First-principles data

Task: estimate the transition-state theory on optB88-vdW//r2SCAN+rVV10 result for the reaction HfCp(NMe2)3 → Hf(C5H5)(NMe2)2* + NMe2* (HfCp(NMe2)3 = (cyclopentadienyl)tris(dimethylamido)hafnium) at a full inhibitor layer of ethanol (bound by EtOH → C2H5O* + ½ H2; 4.7 per nm²), less one molecule per cell, on pristine Cu(111) (10 Pa gas pressure, 1.48 nm² cell) (remark: not checked against measurements; a product has no bond to the surface, and might desorb; an unconfirmed saddle; includes a rearrangement of the surface; the inhibitors move aside, over an unknown barrier; the product can fall back, so it assumes a further step that takes 1 s; with estimated vibrations).
Answer: log10 of the net rate per site in s⁻¹, ignoring competing reactions (150 °C) -4.1, log10 of the net rate per site in s⁻¹, ignoring competing reactions (250 °C) -6.6 and log10 of the net rate per site in s⁻¹, ignoring competing reactions (350 °C) -8.3

Task: estimate the r2SCAN+rVV10//rev-vdW-DF2 result for the surface reaction CH3N(CH2)CH3* → CH3N(CH)CH3* + H* on the Ni-terminated δ-Ni2Si(100) surface (axes b < a < c) (remark: the same calculation in rev-vdW-DF2 missed its lab check).
Answer: activation barrier from the adsorbed reactant 0.80 eV

Task: estimate the r²SCAN result for Cl_O in a-InGaZnO4 (cooling rate 3 K/ps) (Ga–O bond distances of 1.89, 1.89 and 1.92 Å at this oxygen site before the defect is introduced) (remark: a learned potential made the glass; not checked against measurements; one site in one model; includes a lasting rearrangement of the glass).
Answer: transition level below conduction band (+1/-1) -0.93 eV

Q: What does r2SCAN with HSE06 band edges + a polaron self-interaction correction give for substitutional potassium on the indium site in bixbyite In2O3 (site 8a, first shell 6 × O at 2.18 Å on average, μ_i = μ_i(elemental)) (remark: not checked against measurements)?
A: The formation energy with Fermi level in mid gap is 5.42 eV and the most stable charge with Fermi level in mid gap is -1 e.